Task: estimate the PW6B95-D3(BJ)//ωB97X-D3(BJ) result for the gas-phase addition MoOCl4 + H2O → Mo(OH)2Cl4 (remark: not checked against measurements).
Answer: enthalpic barrier at 298 K from infinitely separated reactants along the singlet reaction path 114.0 kJ/mol

Task: estimate the PBE0-D3(BJ)//ωB97X-D3(BJ) result for the gas-phase ligand exchange Pt(MeCp)(CH3)3 + BH3 → PtH(MeCp)(CH3)2 + BH2CH3 (remark: not checked against measurements).
Answer: enthalpic barrier at 298 K from infinitely separated reactants along the singlet reaction path 45.5 kJ/mol

Task: estimate the ωB97M(2)//PBE0-D3(BJ) result for the gas-phase reaction SeHI → Se + HI (remark: not checked against measurements; the products need a change of spin).
Answer: ΔH‡ (298 K), one step 221.0 kJ/mol

Task: estimate the PW6B95-D3(BJ)//ωB97X-D3(BJ) result for the vapor-phase ligand metathesis of NbF₅ with SiH₂I₂ giving NbF₄I and SiH₂FI (remark: not checked against measurements).
Answer: enthalpic barrier at 298 K from infinitely separated reactants along the singlet reaction path 40.0 kJ/mol

Q: What does ωB97M-V//ωB97X-D3(BJ) give for the gas-phase ligand exchange SiH3N(CH3)2 + SiH3N(CH3)2 → SiH2(N(CH3)2)2 + SiH4 (remark: not checked against measurements)?
A: The enthalpic barrier at 298 K from infinitely separated reactants along the singlet reaction path is 68.6 kJ/mol.

Task: estimate the ωB97M-V//PBE0-D3(BJ) result for the gas-phase reaction BH2(NEt2) → BH2(NHEt) + C2H4 (remark: not checked against measurements).
Answer: ΔH‡ (298 K), one step 361.6 kJ/mol, one-step activation free energy at 298 K and 1 bar 357 kJ/mol, one-step activation free energy at 500 K and 1 bar 353 kJ/mol and one-step activation free energy at 700 K and 1 bar 349 kJ/mol

Task: estimate the CCSD(T)//ωB97X-D3(BJ) result for the gas-phase reaction BBr₃ + HI → BBr₂I + HBr (remark: the same calculation in ωB97M-V missed its lab check on activation energies; its basis overbinds saddles with such heavy atoms, so the barrier is probably too low).
Answer: enthalpic barrier at 298 K from infinitely separated reactants along the singlet reaction path 88.4 kJ/mol

Q: What does ωB97M(2)//PBE0-D3(BJ) give for the gas-phase reaction Hf(OiPr)4 + H2S → Hf(OiPr)3(SH) + iPrOH (remark: not checked against measurements; the saddle lies below the separated products; the barrier from the reactants' complex may be much higher)?
A: The enthalpy of activation at 298 K (one step, relative to separated reactants) is 7.8 kJ/mol.

Q: What does CCSD(T)//PBE0-D3(BJ) give for the gas-phase reaction AlH(CH3)F → Al(CH2)F + H2 (remark: the same calculation in ωB97M-V missed its lab check on main-group barriers)?
A: The enthalpy of activation at 298 K for a single step is 308.7 kJ/mol.

Q: What does CCSD(T)//PBE0-D3(BJ) give for the gas-phase reaction AlH2(acac) → AlH(CH3C(O)CHC(CH2)O) + H2 (acac: acetylacetonate) (remark: the same calculation in ωB97M-V missed its lab check on main-group barriers)?
A: The enthalpy of activation at 298 K for a single step is 193.2 kJ/mol.

Q: What does r²SCAN-D4//ωB97X-D3(BJ) give for the bimolecular gas-phase addition step Si₂H₆ + MoO₂F₂ → MoO(SiH₃O)(SiH₃)F₂ (remark: not checked against measurements)?
A: The enthalpic barrier at 298 K from infinitely separated reactants along the singlet reaction path is 106.2 kJ/mol.

Task: estimate the r²SCAN-D4//PBE0-D3(BJ) result for the gas-phase reaction Ag(iPr-amd) + H2O → Ag(OH) + HiPr-amd (iPr-amd: N,N'-diisopropylacetamidinato) (remark: not checked against measurements; the saddle lies below the separated products; the reactants first form a complex; the barrier from the reactants' complex may be much higher).
Answer: enthalpy of activation at 298 K (one step, relative to separated reactants) -73.1 kJ/mol

Task: estimate the r²SCAN-D4//PBE0-D3(BJ) result for the gas-phase reaction Si(tBu)4 → SiH(tBu)3 + Me2C=CH2 (remark: not checked against measurements).
Answer: ΔH‡ (298 K), one step 358.3 kJ/mol

Q: What does PW6B95-D3(BJ)//ωB97X-D3(BJ) give for the protolysis reaction TiCl₄(g) + (CH₃)₃CNH₂(g) → Ti((CH₃)₃CNH)Cl₃(g) + HCl(g) (remark: the same calculation in ωB97M-V missed its lab check on activation energies)?
A: The enthalpic barrier at 298 K from infinitely separated reactants along the singlet reaction path is 52.6 kJ/mol.

Q: What does ωB97M(2)//PBE0-D3(BJ) give for the gas-phase reaction V(OiPr)4 + H2O → V(OH)(OiPr)3 + iPrOH (remark: not checked against measurements; the saddle lies below the separated products; the barrier from the reactants' complex may be much higher)?
A: The enthalpy of activation at 298 K (one step, relative to separated reactants) is 15.5 kJ/mol.

Q: What does PBE0-D3(BJ) give for the gas-phase reaction GaMe2(NHEt) → GaHMe2 + HN=CHMe (remark: not checked against measurements; the saddle lies below the separated products)?
A: The ΔH‡ (298 K), one step is 142.9 kJ/mol and the ΔS‡ (298 K, 1 bar), one step is -17 J/(mol K).